Calculated properties

Q: What does r2SCAN give for a defect pair of fluorine at the oxygen position and an oxygen monovacancy in rock salt MgO (net charge +1 e) (remark: such values missed their lab check)?
A: The average change in oxygen 1s binding energy from its perfect-crystal value for 2 atoms 2.6 Å from the defect center (initial-state approximation) is 0.51 eV, the average change in oxygen 1s binding energy from its perfect-crystal value for 4 atoms 3.9 Å from the defect center (initial-state approximation) is 0.46 eV and the O 1s initial-state CLS (binding-energy scale, perfect-crystal reference) of one atom at a distance of 4.4 Å from the defect centre is 0.44 eV.

Q: What does r2SCAN give for YMgGa [P-62m] (DFT-r2SCAN optimised crystal structure)?
A: The mean Fermi velocity vF is 4.52 ×10⁵ m/s.

Q: What does harmonic transition-state theory on RPBE//rev-vdW-DF2 give for the reaction Ir(MeCp)(cod)* + O* → Ir(cyclo[C(CH2)CHCHCHCH])(cod)* + OH* on Ir(111) (cod: 1,5-cyclooctadiene)?
A: The log10 of the forward rate coefficient in s⁻¹ per surface site at 200 °C, for unit coverages of the reactants is -1.7, the log10 of the forward rate coefficient in s⁻¹ per surface site at 300 °C, for unit coverages of the reactants is 0.8, the log10 of the forward rate coefficient in s⁻¹ per surface site at 400 °C, for unit coverages of the reactants is 2.5 and the common logarithm of the rate constant of the back reaction in s⁻¹ per site, at 300 °C and unit coverages is -8.2.

Task: estimate the PBE0-D3(BJ)/SMD//B3LYP-D4 with no outer waters result for the aqueous conversion of [Zn(OH)3(H2O)]⁻ (distorted tetrahedral, singlet) to [Zn(OH)3]⁻ (trigonal planar, singlet) (balanced with H2O(l)) (remark: not checked against measurements).
Answer: ΔG°(25 °C) 2.5 kJ mol⁻¹

Task: estimate the LDA result for wurtzite GaN with Ca on 16.7% of the cation sites and Ti on 16.7% of the cation sites ((0001) film at +2% biaxial strain, one quasi-random Ga32Ca8Ti8N48 cell) (remark: not checked against measurements).
Answer: ε⊥^S (static, E ⊥ c) 12.68 and c-axis static dielectric constant, strain-clamped 14.87

Q: What does r2SCAN give for carbon on an indium site at an antiphase domain boundary lying on (110) in InP [F-43m] (after a lateral shift from the ideal structure, charge state +1) (remark: not checked against measurements; the reference site may not be converged)?
A: The ΔE_seg (site adjacent to the fault plane, nearest position, negative = segregation favored) is -0.975 eV.

Q: What does ωB97M-V/SMD//B3LYP-D4 with no outer waters give for the aqueous-phase addition reaction [SiO2(OH)2]²⁻ + C2H2O4 → [Si(C2O4)(OH)4]²⁻ (ligand, in any protonation state: oxalate) (remark: not checked against measurements, and ωB97M-V/SMD's mean absolute error on binding constants is 8.1 log units)?
A: The logarithmic equilibrium constant log K at 25 °C is 22.2 and the standard Gibbs free energy of reaction at 25 °C is -126.7 kJ mol⁻¹.

Task: estimate the RPBE result for one hydrogen atom captured by a single vacancy in Co [Fm-3m] (ferromagnetic phase exposed to H2 at 1 bar, equilibrated vacancy population, in the absence of compound formation) (remark: not checked against measurements).
Answer: log₁₀ solubility of H (H/host atomic ratio) at 100 °C -25.8, log₁₀ solubility of H (H/host atomic ratio) at 400 °C -15.4 and log₁₀ solubility of H (H/host atomic ratio) at 800 °C -10.5

Q: What does r2SCAN give for the Ga-site vacancy at the screw-type threading dislocation with Burgers vector c in GaN [P63mc] ([0001] Burgers vector, [0001] line, energetically preferred core among those found, defect–defect distance along the line 10.4 Å) (remark: this method missed its lab check in Si)?
A: The segregation energy to the dislocation with EF at VBM + 1.02 eV, sign chosen so that positive means attraction is 6.47 eV and the segregation energy to the dislocation with EF at VBM + 2.25 eV, sign chosen so that positive means attraction is 4.41 eV.

Q: What does HSE06 give for a defect pair of nitrogen at the oxygen position and an oxygen monovacancy in rutile SnO2 (charge +2, spin 1/2, about C2v symmetry, nucleus: N with 3 Sn at 2.07 to 2.25 Å, part of the defect and with the most spin)?
A: The principal component of A(¹⁴N) with the smallest absolute value is -8.30 MHz, the ¹⁴N HFC principal value Aii (second largest in magnitude) is -9.16 MHz, the largest-magnitude principal value of the ¹⁴N hyperfine tensor is 118 MHz and the part of the ¹⁴N hyperfine constant a_iso due to core-electron spin polarization is -44.6 MHz.

Q: What does binary-encounter-Bethe (BEB) theory on Hartree-Fock orbitals with an ωB97M-V threshold give for gaseous AlH2(iPr) (name: dihydrido(isopropyl)aluminium) (remark: not checked against measurements)?
A: The total electron impact ionisation cross-section at 10 eV is 0.106 Å², the total electron impact ionisation cross-section at 12 eV is 0.533 Å², the total electron impact ionisation cross-section at 15 eV is 1.82 Å², the total electron impact ionisation cross-section at 20 eV is 4.83 Å², the total electron impact ionisation cross-section at 30 eV is 8.89 Å² and the total electron impact ionisation cross-section at 50 eV is 11.9 Å².

Q: What does r2SCAN give for the hop of a host Al atom into an adjacent Al vacancy in ZrAl [Cmcm] (jump distance 4.27 Å, fractional displacement (0, 0, 1)) (remark: not checked against measurements; not relaxed in its magnetic state; another atom leaves its site on the way)?
A: The migration barrier is 4.80 eV.

Task: estimate the r²SCAN-D4//ωB97X-D3(BJ) result for the gas-phase dissociative electron attachment e⁻ + GaCl(NEt2) → GaCl + NEt2⁻ (remark: not checked against measurements).
Answer: Eth (thermochemical, 0 K) 0.23 eV

Task: estimate the LDA result for perovskite SrTiO3 with 1 La for Sr and 1 Na for Sr in 4 formula units (lowest arrangement found, stress-free, space group Amm2, pseudocubic axes a ≤ b ≤ c) (remark: not checked against measurements; functionals disagree on how polar it is; the soft mode is very sensitive to the pseudopotentials; the cell is polar, so this may be a frozen ferroelectric's response; omits the quantum motion that keeps real SrTiO3 non-polar; includes local shifts around the defects).
Answer: ionic polarization P_ion (nominal charges) 1.4 μC cm⁻²

Task: estimate the rev-vdW-DF2//r²SCAN+rVV10 result for tris(acetylacetonato)iridium adsorbed on a full inhibitor layer of (dimethylamino)trimethylsilane (bound by SiMe3(NMe2) + H* → SiC3H9* + C2H7N; 2.8 per nm²) on amorphous SiO2 with 4.1 OH per nm² (1.45 nm² cell) (remark: not checked against measurements; crowded by its periodic images; one patch of a glass that a learned potential made; the slab has a lower form).
Answer: molecular adsorption energy (negative if bound) -0.79 eV

Task: estimate the DD-PBE0 on HSE06 geometries result for a defect pair of substitutional zinc and interstitial iron in diamond cubic Si [Fd-3m] (charge 0, spin 2, about Cs symmetry, nucleus: Si with 4 Si at 2.34 to 2.41 Å and 1 Fe at 2.48 Å, 2.48 Å from the atom with the most spin, mean of 2 alike).
Answer: ∫(ρ↑ − ρ↓) dV over the atom's Voronoi cell 0.057 electrons

Task: estimate the DD-r²SCAN result for interstitial Rh in β-Si3N4 [P63/m] (net spin 1 μB at charge 0 and 0 μB at charge -1) (remark: the carrier changes its orbital on the way; such barriers missed their lab check, and real ones can be far lower).
Answer: classical thermal barrier for electron capture from the 1D configuration-coordinate model, starting charge state 0 0.56 eV and Marcus barrier height for electron trapping at the defect with charge 0 0.27 eV

Q: What does HSE06-D3(BJ)//r²SCAN+rVV10 give for the reaction Ni* + 2 Cl* + 2 pyridine(g) → Ni vacancy + NiCl2(py)2(g) (py = pyridine) at a top Ni atom (originally bonded to 5 Cl) on NiCl2(10-14) (1.44 nm² slab cell) (remark: not checked against measurements; a structure isn't fully relaxed; another spin state is close in energy)?
A: The overall reaction energy per removed atom is 0.66 eV.

Q: What does rev-vdW-DF2 give for interstitial N inside the layer in free-standing monolayer MoSi2N4?
A: The equilibrium charge state at midgap is -1 e.

Task: estimate the PBEsol result for O migration along the Σ5 (310)[001] symmetric tilt grain boundary in fcc Rh (remark: the same calculation in r2SCAN missed its lab check).
Answer: relative stability of substitutional O (energy above the lowest-energy O state there) 0.44 eV and energy of interstitial O above the most favourable O configuration there 0.00 eV

Q: What does r2SCAN give for an O vacancy (charge +1; the missing O was bonded to 2 Ga and 1 Zn; nearest metals Ga at 1.7 Å, Ga at 1.8 Å, Zn at 2.6 Å, Zn at 3.2 Å and Ga at 3.3 Å) in amorphous In-Ga-Zn oxide (In:Ga:Zn = 1:3:6) (remark: not checked against measurements; a learned potential made the glass; this form is never the stable one in HSE06)?
A: The standard deviation of the full EPR spectrum due to In, Ga and H hyperfine splittings is 42.0 mT, the standard deviation σ of the entire In, Ga and H hyperfine pattern in ESR after removing the nucleus with the largest contribution is 26.9 mT and the unpaired-spin participation ratio relative to the cell size (about 150 atoms) is 0.059.

Q: What does HSE06 on r²SCAN geometries give for a Zn atom (bonded to 4 O; 3.05 Å from the defect) at an O vacancy holding one H (charge +1; as H on metal; the missing O was bonded to 3 In and 1 Zn; nearest metals In at 2.1 Å, In at 2.3 Å, In at 2.4 Å, Zn at 2.4 Å and Zn at 3.0 Å) in InGaZnO4 with an amorphous structure (remark: such values missed their lab check; a learned potential made the glass)?
A: The ⁶⁷Zn quadrupolar coupling constant C_Q is -15.7 MHz.

Task: estimate the ωB97X-D3(BJ) result for gaseous CCl2Br2⁺ (doublet, rearranged, cation of: dibromodichloromethane) (remark: the ion is at best metastable).
Answer: C-Cl distance (min.) 1.704 Å and C-Br distance (min.) 1.966 Å

Task: estimate the LAK on r²SCAN geometries result for an O atom (bonded to 1 In and 3 Zn at 2.00 to 2.17 Å) in amorphous In-Zn oxide (In:Zn = 1:3) (defect-free, quenched sample 2) (remark: such values missed their lab check; a learned potential made the glass).
Answer: NQCC C_Q for ¹⁷O 2.92 MHz

Q: What does ωB97X-D3(BJ) give for the gas-phase protolysis MoCl4 + (CH3)3CNH2 → Mo((CH3)3CNH)Cl3 + HCl?
A: The ΔS‡ for the triplet channel referenced to the isolated reactants (T = 298 K, p = 1 bar) is -167.6 J/(mol K) and the ΔZPE‡ relative to separated reactants (triplet path) is -9.9 kJ mol⁻¹.

Q: What does ωB97M-V//ωB97X-D3(BJ) give for dissociative ionization of gas-phase Si(CF3)Cl3 by electron impact to give Si(CF3)Cl2⁺ + Cl + 2e⁻ (remark: not checked against measurements)?
A: The Eth (thermochemical, 0 K) is 12.94 eV.

Q: What does HSE06-D3(BJ)//r²SCAN+rVV10 give for the reaction B2H6(g) → BH3* + BH3(g) (dissociative adsorption; one BH3 stays on the Si atom) at the two atoms of one dimer (bare Si and bare P) on otherwise H-covered Si(001)-2×1 (2.36 nm² cell) (remark: r2SCAN+rVV10 missed its lab check on barriers; a lower path may exist; no saddle was found)?
A: The ΔE‡ (from the adsorbed state) is 1.49 eV and the effective energy barrier including the desorption step (largest climb from any state to any later state) is 1.49 eV.

Task: estimate the RPBE ΔSCF on r²SCAN+rVV10 geometries result for a C atom (bonded to 4 C; C-C 1.53 to 1.54 Å) of gaseous 2,2,6,6-tetramethyl-3,5-heptanedione (enol) (Hthd) (isolated molecule).
Answer: C 1s CEBE (vs. vacuum, calibrated to one measured line) 290.65 eV and C 1s core-level shift with respect to C bound to 4 H atoms in gaseous CH4 -0.19 eV

Q: What does r²SCAN+rVV10 give for Ru2 cluster adsorbed on clean TiN(100) (lowest-energy flat-lying configuration)?
A: The shortest Ru-Ru distance in the cluster is 2.50 Å, the d_min(N_surf) is 1.92 Å, the sum of the Bader charges of the cluster atoms is -0.76 e, the total Hirshfeld spin moment of the cluster is 2.0 μ_B and the cluster–support adhesion energy, E_adh (gas-phase cluster fixed in the adsorbed geometry as reference, positive for binding) is 5.96 eV.

Q: What does r2SCAN give for interstitial Cr in B4C [Cm]?
A: The Bader charge of the Cr atom in charge state +3 is 1.21 e, the Bader charge of the Cr atom in charge state +2 is 1.12 e, the Bader charge of the Cr atom in charge state 0 is 0.86 e and the Bader charge of the Cr atom in charge state -2 is 0.75 e.

Q: What does HSE06 on r²SCAN geometries give for a single interstitial K atom in a-SiBCN:H with 8% H (q = +1, EF = Eg/2 above the VBM, average of the lowest-energy sites of all cells) (remark: not checked against measurements; the glass is a bond-switching model; the guest binds to a flaw of the glass in some cells; the glass settled further in some cells)?
A: The insertion energy relative to an isolated K atom is -2.47 eV.

Task: estimate the transition-state theory on CCSD(T)//PBE0-D3(BJ) result for the gas-phase reaction Te(iPr)2 + NH3 → Te(iPr)(NH2) + C3H8 (remark: not checked against measurements; the barrier from the reactants' complex may be much higher).
Answer: lg(k′/s⁻¹) at 200 °C and 100 Pa coreactant partial pressure, pseudo-first-order -25.4, lg(k′/s⁻¹) at 300 °C and 100 Pa coreactant partial pressure, pseudo-first-order -20.5 and lg(k′/s⁻¹) at 400 °C and 100 Pa coreactant partial pressure, pseudo-first-order -17.0